Simulation summary

One HCl molecule in amorphous-phase GeSe₂ (at the migration bottleneck of one glass model, centred 2.19 Å from the nearest atom before gas insertion, tightest contact 2.04 Å from guest H to host Se) was studied in r²SCAN+rVV10 (remark: not checked against measurements; a learned potential made the glass), where its Ea for permeation (highest transition state on the easiest route through the glass vs. the free gas) equals 0.33 eV, its migration barrier from the lowest-energy site to the highest saddle point on the most favorable path through the glass equals 0.78 eV and its zero-point energy (ZPE) correction to the energy barrier for permeation equals 0.03 eV.
One Kr atom in amorphous-phase MgAl₂O₄ (at one cell's bottleneck, in a ring of 5 Al, 1 Mg and 6 O atoms, centred 1.3 Å from the nearest atom of the undisturbed glass, closest contact Kr to O 2.50 Å) was studied in rev-vdW-DF2 on r²SCAN+rVV10 geometries (remark: not checked against measurements; a learned potential made the glass; bonds of the glass change; a lower path may be missing), where its Ea for permeation (highest transition state on the easiest route through the glass vs. the free gas) equals 5.78 eV and its migration barrier from the lowest-energy site to the highest saddle point on the most favorable path through the glass equals 3.50 eV.
One CH4 molecule in amorphous As2Se3 was studied in PBE0-D3(BJ) on r²SCAN+rVV10 geometries (remark: not checked against measurements; a learned potential made the glass; in some cells one of the path's saddles is unconfirmed, so the barrier may be too low, or a lower path may be missing), where its median percolation barrier for permeation through 5 glass cells, each measured from the free gas equals 0.87 eV and its 5-cell median of the bottleneck energy on the easiest diffusion path through the glass, relative to the most stable site equals 1.08 eV.
Within PBE0-D3(BJ) on r²SCAN+rVV10 geometries, one Ne atom in amorphous Ta2O5 (at one cell's bottleneck, in a ring of 5 Ta and 5 O atoms, centred 1.79 Å from the nearest atom of the undisturbed glass, closest contact Ne to O 2.19 Å) (remark: not checked against measurements; a learned potential made the glass) is found to have an Ea for permeation (highest transition state on the easiest route through the glass vs. the free gas) of 2.18 eV and a migration barrier from the lowest-energy site to the highest saddle point on the most favorable path through the glass of 2.03 eV.
One Kr atom in amorphous LaAlO3 was studied in PBE0-D3(BJ) on r²SCAN+rVV10 geometries (remark: not checked against measurements; a learned potential made the glass; in some cells a lower path may be missing, or what the saddle joins is unconfirmed, or the barrier is only a lower bound for its path), where its median percolation barrier for permeation through 5 glass cells, each measured from the free gas equals 4.39 eV.
One N2 molecule in amorphous-phase Sc₂O₃ (at one cell's bottleneck, in a ring of 4 Sc and 4 O atoms, centred 1.6 Å from the nearest atom of the undisturbed glass, closest contact N to O 2.10 Å) was studied in PBE0-D3(BJ) on r²SCAN+rVV10 geometries (remark: not checked against measurements; a learned potential made the glass; bonds of the glass change; for the intact gas, which may also react with the glass; a lower path may be missing), where its Ea for permeation (highest transition state on the easiest route through the glass vs. the free gas) equals 5.68 eV and its migration barrier from the lowest-energy site to the highest saddle point on the most favorable path through the glass equals 3.26 eV.
One H2O molecule in amorphous-phase ZnSnO₃ (at one cell's bottleneck, in a ring of 3 Sn, 2 Zn and 5 O atoms, centred 1.67 Å from the nearest atom of the undisturbed glass, closest contact H to O 1.27 Å) was studied in r²SCAN on r²SCAN+rVV10 geometries (remark: not checked against measurements; a learned potential made the glass; bonds of the glass change; for the intact gas, which may also react with the glass), where its Ea for permeation (highest transition state on the easiest route through the glass vs. the free gas) equals 2.82 eV.
Within r²SCAN+rVV10, one triplet O2 molecule in amorphous-phase Y₂Si₂O₇ (bottleneck of one cell, d(center–nearest atom) = 1.75 Å in the unperturbed host, guest–host d_min = 2.23 Å for O···O) (remark: not checked against measurements; a learned potential made the glass; bonds of the glass change; the search can miss sites where the gas takes an electron or reacts; what the saddle joins is unconfirmed; the barrier is only a lower bound for its path; the gas is partly an ion, which semilocal DFT favours; some of the gas's spin passes to the glass; one of the path's saddles is unconfirmed, so the barrier may be too low; a lower path may be missing) is found to have an Ea for permeation (highest transition state on the easiest route through the glass vs. the free gas) of 2.69 eV, a migration barrier from the lowest-energy site to the highest saddle point on the most favorable path through the glass of 2.49 eV and a zero-point energy (ZPE) correction to the energy barrier for permeation of 0.05 eV.
Within rev-vdW-DF2 on r²SCAN+rVV10 geometries, one HCl molecule in amorphous-phase TiSi₂O₆ (at one cell's bottleneck, in a ring of 3 Ti, 4 Si and 7 O atoms, centred 2.14 Å from the nearest atom of the undisturbed glass, closest contact H to O 1.67 Å) (remark: not checked against measurements; a learned potential made the glass; for the intact gas, which may also react with the glass) is found to have an Ea for permeation (highest transition state on the easiest route through the glass vs. the free gas) of 1.07 eV and a migration barrier from the lowest-energy site to the highest saddle point on the most favorable path through the glass of 1.55 eV.
One Ne atom in amorphous-phase Zr₂Al₂O₇ (at one cell's bottleneck, in a ring of 4 Al, 1 Zr and 5 O atoms, centred 0.91 Å from the nearest atom of the undisturbed glass, closest contact Ne to O 2.24 Å) was studied in r²SCAN+rVV10 (remark: not checked against measurements; a learned potential made the glass; bonds of the glass change), where its Ea for permeation (highest transition state on the easiest route through the glass vs. the free gas) equals 3.19 eV, its migration barrier from the lowest-energy site to the highest saddle point on the most favorable path through the glass equals 3.07 eV and its zero-point energy (ZPE) correction to the energy barrier for permeation equals 0.05 eV.
Within rev-vdW-DF2 on r²SCAN+rVV10 geometries, one Ar atom in amorphous-phase Hf₂Si₂O₅N₂ (at one cell's bottleneck, in a ring of 4 Hf, 1 Si and 5 O atoms, centred 1.85 Å from the nearest atom of the undisturbed glass, closest contact Ar to Hf 2.42 Å) (remark: not checked against measurements; a learned potential made the glass; bonds of the glass change) is found to have an Ea for permeation (highest transition state on the easiest route through the glass vs. the free gas) of 4.49 eV and a migration barrier from the lowest-energy site to the highest saddle point on the most favorable path through the glass of 3.53 eV.
Within rev-vdW-DF2 on r²SCAN+rVV10 geometries, one H2 molecule in amorphous-phase Ta₃N₅ (remark: not checked against measurements; a learned potential made the glass; for the intact gas, which may also react with the glass; may be too low, as a cell with no path isn't counted) is found to have a median percolation barrier for permeation through 2 glass cells, each measured from the free gas of 1.79 eV and a 2-cell median of the bottleneck energy on the easiest diffusion path through the glass, relative to the most stable site of 1.76 eV.
Within r²SCAN on r²SCAN+rVV10 geometries, one H2 molecule in amorphous-phase WO₃ (at the migration bottleneck of one glass model, centred 3.45 Å from the nearest atom before gas insertion, tightest contact 3.09 Å from guest H to host O) (remark: not checked against measurements; a learned potential made the glass; its cells are open ones, with large voids; the top is approximate, as no saddle converged) is found to have an Ea for permeation (highest transition state on the easiest route through the glass vs. the free gas) of -0.01 eV and a migration barrier from the lowest-energy site to the highest saddle point on the most favorable path through the glass of 0.07 eV.
Within rev-vdW-DF2 on r²SCAN+rVV10 geometries, one triplet O2 molecule in amorphous-phase Ga₂O₃ (at one cell's bottleneck, in a ring of 5 Ga and 5 O atoms, centred 1.66 Å from the nearest atom of the undisturbed glass, closest contact O to Ga 2.28 Å) (remark: not checked against measurements; a learned potential made the glass; bonds of the glass change; the search can miss sites where the gas takes an electron or reacts; a lower path may be missing) is found to have an Ea for permeation (highest transition state on the easiest route through the glass vs. the free gas) of 3.29 eV and a migration barrier from the lowest-energy site to the highest saddle point on the most favorable path through the glass of 2.41 eV.